First-principles data

- α-quartz SiO2, +1.2% uniaxial strain along [0001]: PBEsol total (electronic + ionic) dielectric constant 4.6; vs experiment: unstrained SiO2 (hexagonal, P3121): static permittivity = 4.5 (at 1 MHz)
- perovskite CdSnO3: PBE+D3 hole effective mass (harmonic mean over directions) 2.057 m_0
- monoclinic intermetallic Au2Ag3In5Sn2 (Cm), +2% biaxial strain in the (001) plane, other dimensions held: vdW-DF-C09 density of states N(E) averaged over approximately E_F ± 0.4 eV 0.370 states/eV per atom
- orthorhombic strontium mercury oxide (SrHgO2) (Pnma): PBE conduction-band effective mass 0.32 m_0
- Ga5AlP2As4 (R3), at 4 GPa: PBEsol volume 20.8 Å^3/atom
- orthorhombic TiSiO4 (Cmmm), +1.5% biaxial strain in the (001) plane, other dimensions held: LDA calculated smallest direct gap 1.053 eV
- tetragonal intermetallic WCu (P4/mmm): rev-vdW-DF2 volume 13.9 Å^3/atom
- wurtzite CuCl (P63mc), +1% uniaxial strain along [1-100]: PW91 energy difference ΔE with respect to the unstrained lattice 0.144 meV per atom, uniaxial stress (+ tensile, − compressive) 0.303 GPa